* N diffusion into the Ti(0001) surface, 1.9 × 10¹⁴ N atoms/cm², migration from the most favorable site no deeper than 2.15 Å to the most favorable one 2.15–4.3 Å deep: r2SCAN+rVV10 + harmonic transition-state theory on rescaled rev-vdW-DF2 geometries and vibrations (remark: the same calculation in rev-vdW-DF2 missed its lab check; magnetic, but relaxed without spin) log₁₀[k(200 °C)/s⁻¹] -6.0, log₁₀[k(300 °C)/s⁻¹] -2.6, log₁₀[k(400 °C)/s⁻¹] -0.2
* Cl in-diffusion at the Si/Ti-terminated C54-TiSi$_{2}$(131) surface, axes a < b < c, 1.4 Cl atoms/nm², from its most stable site on the surface to that 2.15 to 4.3 Å deep: BEEF-vdW + harmonic transition-state theory on rescaled rev-vdW-DF2 geometries and vibrations (remark: not checked against measurements; rough, as the saddle is mainly a motion of other atoms; the saddle leads to a state with a displaced host atom) log₁₀[k(200 °C)/s⁻¹] -62.0, log₁₀[k(300 °C)/s⁻¹] -49.2, log₁₀[k(400 °C)/s⁻¹] -40.1
* diffusion of subsurface P toward the Nb(110) surface, 1.6 phosphorus atoms per square nanometre, from its most stable site 2.15 to 4.3 Å down to its most stable site on the surface: RPBE + harmonic transition-state theory on rescaled rev-vdW-DF2 geometries and vibrations (remark: not checked against measurements) log₁₀[k(200 °C)/s⁻¹] -2.2, log₁₀[k(300 °C)/s⁻¹] 0.5, log₁₀[k(400 °C)/s⁻¹] 2.3
* F-doped silicon oxide (SiOF) with 7 at.% F (amorphous Si$_{36}$F$_{8}$O$_{68}$ model), reaction Si-O + H2S → Si-SH + H-O of one molecule with one Si-O bond, one representative site, d(Si–O) = 1.62 Å, ∠Si–O–Si = 142°, attacked Si bound to 4 O, leaving O to 2 Si: transition-state theory on r2SCAN+rVV10 (remark: not checked against measurements; the glass is a bond-switching model; may be several orders of magnitude too high; no tunnelling or back reaction) log10(k/s⁻¹) at 25 °C, with the molecule already next to the bond -33.0, log10 of the reaction rate per bond in s⁻¹ at 25 °C, in equilibrium with the gas at 1 bar -33.1
* B diffusion into the Mo(111) surface, 1.9 B atoms per nm², from the lowest-energy adsorption site to the lowest-energy subsurface site at depth ≤ 2.15 Å: rev-vdW-DF2 + harmonic transition-state theory (remark: not checked against measurements; a whole plane shifted sideways, so it may depend on the slab's size) log₁₀[k(200 °C)/s⁻¹] -13.2, log₁₀[k(300 °C)/s⁻¹] -8.9, log₁₀[k(400 °C)/s⁻¹] -5.8
* S diffusion into the stepped Rh(211) surface, 1.4 S atoms per nm², from the lowest-energy adsorption site to the lowest-energy subsurface site at depth ≤ 2.15 Å: RPBE + harmonic transition-state theory on rescaled rev-vdW-DF2 geometries and vibrations (remark: not checked against measurements; rough, as the saddle is mainly a motion of other atoms; the saddle leads to a state with a displaced host atom) log₁₀[k(200 °C)/s⁻¹] -15.7, log₁₀[k(300 °C)/s⁻¹] -10.8, log₁₀[k(400 °C)/s⁻¹] -7.3
* inward diffusion of chlorine at the Al-terminated (110) face of γ-TiAl, indices of the four-atom cell, 1.5 Cl atoms/nm², from its most stable site up to 2.15 Å deep to that 2.15 to 5 Å deep: rev-vdW-DF2 + harmonic transition-state theory (remark: not checked against measurements; metastable, as a structure with a displaced host atom lies lower; a lower minimum on the outer side makes the barrier from there higher; the saddle leads to a state with a displaced host atom) log₁₀[k(200 °C)/s⁻¹] -7.8, log₁₀[k(300 °C)/s⁻¹] -4.1, log₁₀[k(400 °C)/s⁻¹] -1.5
* amorphous GeSe2, reaction Se-Se + CH3OH → Se-OCH3 + H-Se of one molecule with one Se-Se bond, at one 2.31 Å bond picked for a low product, with the attacked Se bonded to 1 Se and 1 Ge, and the leaving Se to 1 Se and 1 Ge at an angle of 108° to the bond: transition-state theory on r2SCAN+rVV10 (remark: not checked against measurements; a learned potential made the glass; may be several orders of magnitude too high; the highest of 2 saddles; no tunnelling or back reaction) log10(k/s⁻¹) at 25 °C, with the molecule already next to the bond -28.1, log10 of the reaction rate per bond in s⁻¹ at 25 °C, in equilibrium with the gas at 1 bar -28.5